* triclinic CsHIF7 (010) [P-1, no. 2], 15.5 Å thick film: DFT-PBEsol surface energy 0.13 J/m^2
* TiCu3Al2 [P63/mmc], In substituting for Al, 1 in 12: DFT-PBEsol electronic density of states near the Fermi level (within about 0.4 eV) 0.470 states/eV per atom
* tetragonal Mn2IrRhCo2Al2 [P-4m2, no. 115], Ir-site In (InIr), 1 out of 4: DFT-r2SCAN electronic density of states near the Fermi level (within about 0.4 eV) 0.448 states/eV per atom, spin polarisation in the vicinity of the Fermi level 31.39 %, total magnetic moment per cell 36.84 Bohr magnetons, maximum local spin moment 3.496 Bohr magnetons
* rhombohedral Y3AlO6 [R-3, no. 148], neutral native Y interstitial (Y_i), supercell size: 40 atoms: DFT (LDA) total magnetic moment per cell 1 Bohr magnetons, maximum local spin moment 0.150 Bohr magnetons
* tetragonal VSiTe [P4/nmm, no. 129]: PBEsol+DMFT maximum PM-phase persistent d-shell moment 0.337 Bohr magnetons, maximum equal-time d-shell moment 1.895 Bohr magnetons, ratio of the quasiparticle effective mass to the band mass 1.316
* monoclinic SrAu3Si2 (100) [C2/m, no. 12], 14.6 Å thick film: DFT-PBEsol surface energy 0.94 J/m^2
* monoclinic Ga3N2P [Cm, no. 8], N-site Sb (SbN) (site 3 of 4), 1 out of 12: DFT-r2SCAN a 12.89 Å, lattice constant b 3.475 Å, c-axis lattice parameter 8.213 Å, average distance from the dopant site to its 4 nearest neighbors 2.459 Å, change in average atomic volume 6.034 %
* c-boron nitride, B-site Sb (SbB), 1 out of 27: GFN1-xTB (tight binding) calculated E_LUMO − E_HOMO 4.515 eV
* brannerite UTi2O6 (110), 10.3 Å thick film: DFT-PBEsol maximum local spin moment 1.454 Bohr magnetons
* MgPbSe2 [R3m]: MACE-MPA-0 (machine-learned potential) (remark: without LO-TO splitting) top zone-centre optical mode 222 cm-1
* K2ScRuO6 [No. 225], Rb dopant on a K site, on 1 of 8 sublattice sites: DFT-r2SCAN a 7.965 Å, average distance from the dopant site to its 12 nearest neighbors 2.838 Å, change in average atomic volume 0.506 %
* W2ReS3Se3 [Cm], sheet, 2 layers: r2SCAN+D3(BJ) energy of cleavage 0.50 J/m^2
* cubic MgLa2Al (110) [Fm-3m, no. 225], 8.1 Å thick film: r2SCAN+SOC calculated band gap E_g 0.00 eV
* orthorhombic Tl3AgH4 [Imm2, no. 44]: DFT-PBEsol calculated band gap E_g 0.00 eV
* cubic Ti6Rh7Al16 [Fm-3m, no. 225], Rh-site Ni (NiRh) (site 1 of 2), 1 out of 7: DFT-PBEsol electronic density of states near the Fermi level (within about 0.4 eV) 0.494 states/eV per atom
* YMo6Se8 [R-3], P substituting for Se (next to 3 Mo and 1 Y), 1 in 16: vdW-DF-C09 electronic density of states near the Fermi level (within about 0.4 eV) 0.346 states/eV per atom
* Au2SnBi2 [P21/m]: DFT-HSE06 electronic density of states near the Fermi level (within about 0.2 eV) 0.332 states/eV per atom
* tetragonal PtPdNi2Si2 [P4mm, no. 99], neutral Pd-on-Si antisite defect (PdSi) (next to 4 Ni, 4 Pd and 1 Pt), supercell size: 24 atoms: DFT-r2SCAN average outward relaxation of the first-neighbor shell around the defect 0.130 Å, largest atomic shift in the host crystal 0.273 Å
* Pd3AgCu2 [P-3m1], (10-10) surface, 7.1 Å film: r2SCAN+SOC work function 4.77 eV
* trigonal Au7In3 [P-3c1, no. 165], Au-site Cu (CuAu) (next to 7 Au and 3 In), 1 out of 42: DFT (LDA) electronic density of states near the Fermi level (within about 0.4 eV) 0.251 states/eV per atom
* rubidium hyperoxide, (100)-oriented film, thickness: approx. 10 Å: PBEsol+D3(BJ) electronic density of states near the Fermi level (within about 0.2 eV) 1.961 states/eV per atom
* orthorhombic In5GaP6 [C222, no. 21], neutral In-site vacancy (VIn) (site 3 of 3), relative to the pure elements, supercell of 24 atoms: SOGGA (remark: doubtful: it includes the strain energy of another functional's geometry) formation energy E_f 4.19 eV
* tetragonal LaFeRuGe2 [I-4m2, no. 119], neutral Ru-site vacancy (VRu), supercell size: 25 atoms: HSEsol electronic density of states near the Fermi level (within about 0.4 eV) 0.377 states/eV per atom, spin polarisation in the vicinity of the Fermi level 8.04 %, total magnetic moment per cell 10.51 Bohr magnetons, maximum local spin moment 2.906 Bohr magnetons
* Cd2SSe [Pmm2], neutral Se vacancy (site 2 of 2), 24-atom cell, from the pure elements: PET-OMat-S (machine-learned potential) formation energy E_f 2.65 eV